Simulation summary

Crystal	System	Theory	Remark	net number of Ir atoms deposited per unit area per cycle at 100 °C [atoms/nm²]	net number of Ir atoms deposited per unit area per cycle at 200 °C [atoms/nm²]	net number of Ir atoms deposited per unit area per cycle at 300 °C [atoms/nm²]
Ir thermal ALD on Ir(111) with IrF<sub>6</sub> as the precursor and CH<sub>3</sub>CH(CH<sub>3</sub>)OH as the co-reactant	doses: 10 Pa for 2 s then 100 Pa for 10 s, with 5 s purges	a mean-field microkinetic model on rev-vdW-DF2 (worse than guessing on published processes)	this model missed its lab check; no growth of Ir; that may be false, as this functional puts deposition too far uphill	0.00	0.00	0.00